Computed values

Within r2SCAN+rVV10, a free-standing (011) film of 12 cation layers cut from polar orthorhombic (Pca21) Hf0.5Zr0.5O2 (polar axis c, Hf and Zr in alternate planes, bare) (remark: not checked against measurements; it may have no barrier to the lower form; only metastable) is found to have a spacing between cation layers 1 and 2 (counted from the polarization's positive face) of 1.764 Å, a spacing between cation layers 2 and 3 (counted from the polarization's positive face) of 1.728 Å, a spacing between cation layers 3 and 4 (counted from the polarization's positive face) of 1.812 Å, a spacing between cation layers 4 and 5 (counted from the polarization's positive face) of 1.800 Å, a spacing between cation layers 5 and 6 (counted from the polarization's positive face) of 1.810 Å and a spacing between cation layers 6 and 7 (counted from the polarization's positive face) of 1.783 Å.

Within r2SCAN+rVV10, a free-standing (010) film of 6 cation layers cut from antipolar orthorhombic (Pbca) ZrO2 (indexed on a 10.1 × 5.3 × 5.1 Å cell, with 2 HF taken up on each face per 51 Å² cell) (remark: not checked against measurements) is found to have a spacing between cation layers 1 and 2 (counted from the surface, mean of both faces) of 2.599 Å, a spacing between cation layers 2 and 3 (counted from the surface, mean of both faces) of 2.641 Å and a spacing between cation layers 3 and 4 (counted from the surface, mean of both faces) of 2.627 Å.